Formula; System; Functional; Remark; Result
F/Rh(111) penetration TS; 1.8 F atoms/nm², between its most stable site on the surface and that 2.15 to 4.3 Å deep; rev-vdW-DF2; the saddle leads to a state with a displaced host atom; "vibrational frequency of F in the fixed host (lower of two modes across the path) 366 cm⁻¹; vibrational frequency of F in the fixed host (higher of two modes across the path) 532 cm⁻¹"
F adatom on the Si-terminated Mo3Si(110) surface; 1.5 F/nm², most stable site; rev-vdW-DF2; -; "vibrational frequency of F in the fixed host (lowest of three modes) 89 cm⁻¹; vibrational frequency of F in the fixed host (middle of three modes) 120 cm⁻¹; vibrational frequency of F in the fixed host (highest of three modes) 584 cm⁻¹"
added fluorine atom in amorphous Ta36Si14N50; in one cell, at the most stable site, with nearby atoms Si 1.70, Ta 2.20, N 2.45 Å away; DFT (r2SCAN); a learned potential made the glass; "vibrational frequency of F in the fixed host (lowest of three modes) 211 cm⁻¹; vibrational frequency of F in the fixed host (middle of three modes) 340 cm⁻¹; vibrational frequency of F in the fixed host (highest of three modes) 552 cm⁻¹"
added fluorine atom in amorphous Ta2N; single supercell, lowest-energy position, d(Ta) = 2.14, 2.16, 2.21 Å; DFT (r2SCAN); "a most stable site has a host atom moved to another place, and a lower one may have been missed; a learned potential made the glass"; "vibrational frequency of F in the fixed host (lowest of three modes) 248 cm⁻¹; vibrational frequency of F in the fixed host (middle of three modes) 341 cm⁻¹; vibrational frequency of F in the fixed host (highest of three modes) 410 cm⁻¹"
F absorbed interstitially just beneath the IrAl(110) surface with Al/Ir termination; least strongly bound atom of the F adlayer (9.8 nm⁻², 5 per cell), lowest-energy site at a depth of 2.15 to 4.3 Å, other adatoms remaining on the surface; rev-vdW-DF2; "the layer reconstructs the surface, and other reconstructions may be lower; a whole plane shifted sideways, so it may depend on the slab's size; metastable, as a structure with a displaced host atom lies over 1 eV lower"; "vibrational frequency of F in the fixed host (lowest of three modes) 237 cm⁻¹; vibrational frequency of F in the fixed host (middle of three modes) 247 cm⁻¹; vibrational frequency of F in the fixed host (highest of three modes) 395 cm⁻¹"
subsurface interstitial F under the stepped Mo(321) surface; the most weakly bound atom of an adsorbed layer of 5.4 F atoms/nm² (3 per cell), with the others left on the surface, most stable site up to 2.15 Å deep; rev-vdW-DF2; -; "vibrational frequency of F in the fixed host (lowest of three modes) 251 cm⁻¹; vibrational frequency of F in the fixed host (middle of three modes) 386 cm⁻¹; vibrational frequency of F in the fixed host (highest of three modes) 544 cm⁻¹"
interstitial F in the subsurface of Si-terminated CoSi2(111); 2.0 F atoms/nm², lowest-energy site 2.58–5.16 Å below the surface; rev-vdW-DF2; -; "vibrational frequency of F in the fixed host (lowest of three modes) 165 cm⁻¹; vibrational frequency of F in the fixed host (middle of three modes) 359 cm⁻¹; vibrational frequency of F in the fixed host (highest of three modes) 440 cm⁻¹"